Calculated properties

Mg at the coincidence interface of Rh(111) with N-terminated TiN(111), substituting on the most compressed Rh site, one solute atom per 1.00 nm², matched at 16:13 surface cells, rotated by 13.9°, TiN strained by -0.4% and -0.4% | r2SCAN (remark: not checked against measurements; an idealized interface, with no sites tried inside the TiN) | segregation energy from a substitutional site in bulk Rh (negative if bound): -0.94 eV
W at the Rh/TaN coincidence phase boundary, (111) plane of Rh against the N-terminated (0001) plane of WC-type TaN, one solute per 1.00 nm² of interface, lattice-matched at 16:13 surface cells with a 13.9° twist, mismatch strain of 1.5% and 1.5% taken up by TaN | r2SCAN (remark: not checked against measurements; an idealized interface, with no sites tried inside the TaN) | segregation energy from a substitutional site in bulk Rh (negative if bound) (most stable site): -0.30 eV